Computed values

Hf2Ag (I4/mmm), at 3 GPa by DFT (PBEsol) => computed band gap 0.00 eV
lutetium orthotantalate (Cmmm) by DFT (r2SCAN) => computed band gap 3.18 eV
rock-salt lithium hydride by GLLB-SC => computed band gap 6.36 eV
CoPtPdZn (Pmm2), biaxially strained by -1% in the (100) plane by DFT (PBEsol) => computed band gap 0.00 eV
ScTeCl, sheet, +3% biaxial strain in its plane by DFT (PBEsol) => computed band gap 1.14 eV
gamma-trisilicon tetranitride (Fd-3m) by PBE+D3(BJ) => computed band gap 3.31 eV; vs lab value: band gap = 5.05 eV (γ, spinel)
GeSi3O8 (Immm) by PW91 => computed band gap 3.94 eV
BaSrHfTiO6 (Pmmm) by rVV10 => computed band gap 2.34 eV
stannite CuZn2GaSe4 (I-42m) by PBEsol+D3(BJ) => computed band gap 0.69 eV
ThIrPb (P-62m) by AM05 => computed band gap 0.00 eV
YLiOS (P3m1) by PBE0@PBE => computed band gap 4.12 eV
TlSbZr2O6 (Amm2), fixed TlSbTi2O6 cell by DFT (PBEsol) => computed band gap 2.30 eV